derived from G₀W₀@r²SCAN (with r²SCAN's spin-orbit coupling added) gives trigonal GeSiHI [P3m1] a computed mismatch between 1.7 eV and the gap by G0W0 with spin-orbit coupling of 0.19 eV.
derived from G₀W₀@r²SCAN (with r²SCAN's spin-orbit coupling added) gives orthorhombic KAuHg₂H₂ (potassium gold mercury hydride) [Immm] a computed mismatch between 1.7 eV and the gap by G0W0 with spin-orbit coupling of 0.43 eV.